According to DFT (r2SCAN), a (0001) film of Ti3W4 (about 13 Å thick ({111} on the underlying cubic axes), with Re for the outermost W) has a density of states within about 0.2 eV of the Fermi level of 1.040 states/eV per atom.
At the DFT-PBEsol level, the (100) facet of Ca2Pt2In (space group C2/c, monoclinic) (4.8 Å film) shows a density of states within about 0.2 eV of the Fermi level of 0.517 states/eV per atom.
At the hybrid DFT (HSE06) level, Ta5Pd (space group P4/mmm, tetragonal) shows a density of states within about 0.2 eV of the Fermi level of 0.747 states/eV per atom.
At the DFT-PBEsol level, the (110) facet of HfTiNbSi6 (space group Imm2, orthorhombic) (9.1 Å film) shows a density of states within about 0.2 eV of the Fermi level of 0.527 states/eV per atom.
According to DFT-PBEsol, the (0001) facet of VRh3 (space group P63/mmc, hexagonal) (6.4 Å film) has a density of states within about 0.2 eV of the Fermi level of 1.208 states/eV per atom.
According to DFT-PBEsol, Y2ZrSb3 (space group I4/mmm) has a density of states within about 0.2 eV of the Fermi level of 0.369 states/eV per atom, a shear modulus (Hill average) of 41.66 GPa, a Young's modulus (Hill average) of 105.7 GPa, an elastic constant C11 of 127.9 GPa, an elastic constant C12 of 81.70 GPa and an elastic constant C13 of 17.66 GPa.
According to DFT-PBEsol, the (100) facet of Rh2PtIn (space group I4/mmm, tetragonal) (4.0 Å film) has a density of states within about 0.2 eV of the Fermi level of 1.463 states/eV per atom.
According to DFT-PBEsol, YRhBi2 (space group P4/nmm, tetragonal) has a density of states within about 0.2 eV of the Fermi level of 0.642 states/eV per atom, a shear modulus (Hill average) of 28.67 GPa, a Young's modulus (Hill average) of 76.43 GPa, an elastic constant C11 of 116.8 GPa, an elastic constant C12 of 59.41 GPa and an elastic constant C13 of 53.60 GPa.
According to r²SCAN+rVV10, Hf4O (space group Fdd2, orthorhombic) has a density of states within about 0.2 eV of the Fermi level of 0.465 states/eV per atom.
At the optB88-vdW level, ordered Hf0.5Zr0.5Si (space group P4/mmm, tetragonal) shows a density of states within about 0.2 eV of the Fermi level of 0.243 states/eV per atom and a mean Fermi velocity of 3.868 10⁵ m/s.
At the DFT-PBEsol level, the (11-20) facet of W2Al (space group P-3m1, trigonal) (6.6 Å film) shows a density of states within about 0.2 eV of the Fermi level of 0.654 states/eV per atom.
At the r²SCAN+SOC level, the (001) facet of Pd5Se2 (space group C2/c, monoclinic) (13.6 Å film) shows a density of states within about 0.2 eV of the Fermi level of 0.533 states/eV per atom.
At the DFT-PBEsol level, the (110) facet of Ca5Ga (space group P4/mmm, tetragonal) (10.6 Å film) shows a density of states within about 0.2 eV of the Fermi level of 1.027 states/eV per atom.
According to DFT (r2SCAN), ZrInSeS (space group R3m, rhombohedral) has a density of states within about 0.2 eV of the Fermi level of 0.474 states/eV per atom and a mean Fermi velocity of 4.599 10⁵ m/s.
At the AM05 level, the (100) facet of Ag8Al (space group I4/mmm, tetragonal) (12.8 Å film) (remark: doubtful) shows a density of states within about 0.2 eV of the Fermi level of 0.279 states/eV per atom.
At the DFT-PBEsol level, MnNi2Zn (space group Fm-3m, cubic) shows a density of states within about 0.2 eV of the Fermi level of 0.673 states/eV per atom, a mean Fermi velocity of 3.961 10⁵ m/s, a spin polarisation near the Fermi level of -36.63 % and a largest spin moment on one atom of 3.258 μB.
At the r²SCAN+SOC level, the (311) facet of L12 TiIr3 (space group Pm-3m, cubic) (3.5 Å film) shows a density of states within about 0.2 eV of the Fermi level of 1.080 states/eV per atom.
At the DFT (r2SCAN) level, the (110) facet of Ru2NiCu (space group P4/mmm, tetragonal) (3.6 Å film) (remark: doubtful) shows a density of states within about 0.2 eV of the Fermi level of 1.453 states/eV per atom.
According to HISS, the (100) surface of Fe4Pt4Ni (space group I4/mmm) (12.1 Å film) has a density of states within about 0.2 eV of the Fermi level of 0.217 states/eV per atom, a spin polarisation near the Fermi level of -0.83 % and a largest spin moment on one atom of 3.417 μB.
At the DFT (r2SCAN) level, TiNb3Ga2 (space group Cmmm, orthorhombic) shows a density of states within about 0.2 eV of the Fermi level of 0.699 states/eV per atom.
At the r²SCAN+SOC level, Nb3W (space group R-3m) shows a density of states within about 0.2 eV of the Fermi level of 1.119 states/eV per atom and a mean Fermi velocity of 5.551 10⁵ m/s.
According to DFT (r2SCAN), the (001) facet of Ra2AuO3 (space group Immm, orthorhombic) (6.7 Å film) has a density of states within about 0.2 eV of the Fermi level of 0.067 states/eV per atom.
According to hybrid DFT (HSE06), the (110) surface of Ti3CuZn2 (space group P4/mmm) (3.9 Å film) has a density of states within about 0.2 eV of the Fermi level of 0.997 states/eV per atom.
At the hybrid DFT (HSE06) level, the (100) surface of Sc2Co2Si (space group Immm) (7.5 Å film) shows a density of states within about 0.2 eV of the Fermi level of 0.588 states/eV per atom.
According to v2-sregTM, the (100) facet of Zr4Ag3 (space group I4/mmm, tetragonal) (8.4 Å film) has a density of states within about 0.2 eV of the Fermi level of 1.093 states/eV per atom.
According to DFT (r2SCAN), the (100) facet of Nb4Pt (space group Fmmm, orthorhombic) (6.9 Å film) has a density of states within about 0.2 eV of the Fermi level of 1.320 states/eV per atom.
At the DFT-PBEsol level, the (010) surface of ReFeP (space group Pnma) (7.5 Å film) shows a density of states within about 0.2 eV of the Fermi level of 0.883 states/eV per atom, a spin polarisation near the Fermi level of -18.37 % and a largest spin moment on one atom of 1.598 μB.
According to optB88-vdW, Rh5Pt3 (space group P4/mmm, tetragonal) has a density of states within about 0.2 eV of the Fermi level of 1.694 states/eV per atom.
At the DFT (r2SCAN) level, the (110) facet of IrCo2Al (space group P4/mmm, tetragonal) (5.5 Å film) (remark: doubtful) shows a density of states within about 0.2 eV of the Fermi level of 0.573 states/eV per atom and a spin polarisation near the Fermi level of -23.84 %.
According to GAM, the (010) facet of VHf2NbC4 (space group C2/m, monoclinic) (6.3 Å film) has a density of states within about 0.2 eV of the Fermi level of 0.354 states/eV per atom.
At the DFT (r2SCAN) level, BaSnBi2 (space group Cmcm, orthorhombic) (remark: doubtful) shows a density of states within about 0.2 eV of the Fermi level of 0.399 states/eV per atom.
At the DFT (LDA) level, the (10-10) facet of Zr3CoNi2Al3 (space group P-62m, hexagonal) (11.7 Å film) shows a density of states within about 0.2 eV of the Fermi level of 0.850 states/eV per atom.